Ba2Pt4AgIn3 (space group P-4m2, tetragonal); DFT-r2SCAN; volume-normalised absorption cross-section of a small spherical particle in water over 400–700 nm: 25 μm²/μm³; volume-normalised absorption cross-section of a small spherical particle in water over 700–1350 nm: 6.1 μm²/μm³
Sc2ON (space group R-3m, rhombohedral); DFT-r2SCAN; C11: 398 GPa; C12: 100 GPa; C13: 107 GPa; C33: 368 GPa; C44: 145 GPa; C14: 7.2 GPa
BiMn6O8(PO4) (space group F-43m, cubic); DFT-HSE06; calculated single-spin-channel band gap: 4.22 eV
Sc2MgTiO (space group P4/mmm); DFT-r2SCAN; Mg quadrupolar coupling constant CQ (absolute value): 0.654 MHz; highest NQR transition frequency for Mg: 0.196 MHz; principal EFG component Vzz at the Ti site: -2.72 ×10²¹ V/m²; electric field gradient asymmetry η at the titanium nucleus: 0.00; Ti quadrupolar coupling constant CQ (absolute value): 16.3 MHz; highest NQR transition frequency for Ti: 3.48 MHz
Li2FeTeO6 (space group P1, triclinic); r²SCAN+U shifted to the HSE06 gap; calculated offset of the absorption onset above the band gap: 0.10 eV; optical absorption edge at 10 μm⁻¹ (direct transitions only): 1.80 eV; direct contribution to the absorption coefficient at 589 nm: 32 per μm; limiting efficiency of a 0.5-micrometre-thick solar cell based on the direct absorption spectrum: 28.3 %
YAuGa2 (space group Cmcm); DFT-r2SCAN; G: 46.8 GPa; Young's modulus (Y): 121 GPa; Poisson's ratio: 0.30; density: 9.26 g/cc; hydrostatic bulk modulus: 99.5 GPa; AU: 0.61
K3VO2(SO4)2 (space group P21); DFT-r2SCAN; calculated smallest direct band-gap energy Eg,dir: 3.89 eV
YNbB4 (space group Immm, orthorhombic); DFT-r2SCAN; real part of the dielectric function at 633 nm: 0.24; imaginary part of the dielectric function at 633 nm: 19
Zn2RhO4 (space group P4_122, tetragonal); DFT-r2SCAN; cell volume per atom: 10.9 Å³ per atom
Y2PdCu3 (space group Fmmm, orthorhombic); DFT-r2SCAN; perceptual lightness L*: 77; CIELAB red-green coordinate a*: 11; b* (CIELAB color): 5; chroma in the CIE L*a*b* colour space: 12
BiP2O6 (space group Cmcm, orthorhombic); DFT-r2SCAN; 6s orbital population per Bi atom (occupied states): 1.8; mean energy of the filled bismuth 6s states measured from the Fermi level: -10.30 eV; 6p orbital population per Bi atom (occupied states): 1.7; mean energy of the filled bismuth 6p states measured from the Fermi level: -4.28 eV; 3p orbital population per P atom (occupied states): 1.0; mean energy of the filled phosphorus 3p states measured from the Fermi level: -7.65 eV
PtIn (space group C2/m); DFT-r2SCAN; ρλ product along the least favorable axis: 30.7 ×10⁻¹⁶ Ω m²
chalcopyrite MgSiN2; DFT-r2SCAN; effective hole mass parallel to the ab plane: 1.9 m₀; m*h,∥c: 1.6 m₀
hexagonal MoP; DFT-r2SCAN; principal EFG component Vzz at the Mo site: -0.69 ×10²¹ V/m²; electric field gradient asymmetry η at the molybdenum nucleus: 0.00; Mo quadrupolar coupling constant CQ (absolute value): 0.365 MHz; highest NQR transition frequency for Mo: 0.110 MHz; principal EFG component Vzz at the P site: -0.47 ×10²¹ V/m²; electric field gradient asymmetry η at the phosphorus nucleus: 0.00
Rb2SrMnBr6 (space group Fm-3m); r²SCAN+U+rVV10; average QTAIM charge of Rb: 0.89 e; average QTAIM charge of Sr: 1.56 e; average QTAIM charge of Mn: 1.38 e; average QTAIM charge of Br: -0.79 e
NiAuSn2 (space group Pmmn, orthorhombic); DFT-r2SCAN; interband ε2 at 3 eV: 12; interband ε2 at 5 eV: 6.0
TiTa8Nb2 (space group C2/m); DFT-r2SCAN; magnetic moment: 0.00 μB per atom
Rb4Ce3NpS8 (space group R-3m, rhombohedral); r²SCAN+rVV10; valence-band separation Ev1 − Ev2 within the VBM spin channel: 0.00 eV; magnitude of the VBM offset between spin channels: 2.15 eV
EuWF6 (space group C2/m, monoclinic); r²SCAN+U; ρλ product along the least favorable axis: 573 ×10⁻¹⁶ Ω m²
Y4Ir7Ge6 (space group Im-3m, cubic); DFT-r2SCAN (remark: metallic, and in good metals electrons carry most of the heat); B/G ratio: 1.64; P-wave velocity VP: 5.05 km/s; shear-wave speed cs: 2.93 km/s; mean acoustic wave velocity: 3.25 km/s; Debye temperature TD: 375 K; theoretical minimum κL: 0.91 W/(m K)
Ta2NbB2 (space group P4/mbm); DFT-r2SCAN; Fermi-level density of states: 0.24 per eV per atom
MgZrPt6 (space group P4/mmm); DFT-r2SCAN; DOS at EF with SOC: 0.70 per eV per atom; E_coh (SOC): 5.65 eV per atom
TiIr2Pt (space group P4/mmm, tetragonal); DFT-r2SCAN; volume-normalised absorption cross-section of a small spherical particle in water over 400–700 nm: 5.5 μm²/μm³; volume-normalised absorption cross-section of a small spherical particle in water over 700–1350 nm: 2.9 μm²/μm³
FeNi3Rh2 (space group C2/m, monoclinic); r²SCAN + SOC; anisotropy constant K: 1.70 MJ/m³; magneto-crystalline anisotropy energy E_MCA: 0.19 meV per magnetic atom; magnetic anisotropy field HK: 3.8 T; magnetic hardness parameter κ: 1.30; BH_max limit: 254 kJ/m³; μ₀M_spin: 1.13 T
C8H11N3O3S (space group P-1); r²SCAN+rVV10; closest H–N contact distance: 1.02 Å; closest C–H contact distance: 1.08 Å; closest C–O contact distance: 1.24 Å; closest C–N contact distance: 1.33 Å; nearest-neighbour C–C distance: 1.38 Å; closest O–S contact distance: 1.44 Å
Y5Rh2Au2 (space group Cmce, orthorhombic); DFT-r2SCAN; real part of the dielectric function at 633 nm: -3.3; imaginary part of the dielectric function at 633 nm: 18
NiCu5Zn6 (space group Cmmm, orthorhombic); DFT-r2SCAN; average QTAIM charge of Ni: -0.30 e; average QTAIM charge of Cu: -0.16 e; average QTAIM charge of Zn: 0.18 e
Y2Mg3Zn3 (space group R3m, rhombohedral); DFT-r2SCAN; C11: 113 GPa; C12: 38.0 GPa; C13: 22.6 GPa; C33: 126 GPa; C44: 33.5 GPa; C14: -10.5 GPa
SrPd4As3 (space group P4/mmm); DFT-r2SCAN; 4d orbital population per Pd atom (occupied states): 9.3; mean energy of the filled palladium 4d states measured from the Fermi level: -3.22 eV; 4s orbital population per As atom (occupied states): 1.7; mean energy of the filled arsenic 4s states measured from the Fermi level: -11.74 eV; 4p orbital population per As atom (occupied states): 3.7; mean energy of the filled arsenic 4p states measured from the Fermi level: -4.14 eV
BaPbF6 (space group R-3m, rhombohedral); DFT-HSE06; calculated Eg: 5.32 eV
Pd3Cu2Au2 (space group C2/m); DFT-r2SCAN; C11: 244 GPa; C12: 140 GPa; C13: 123 GPa; C22: 212 GPa; C23: 162 GPa; C33: 221 GPa
LaPt2GeSi (space group P4/nmm); DFT-r2SCAN; interband ε2 at 3 eV: 8.0; interband ε2 at 5 eV: 8.3